Computed values

K2NiBr6 (P4/mnc)
functional: DD-r²SCANH with spin-orbit coupling
excess of the least direct gap over the band gap by DD-r2SCANH: 0.08 eV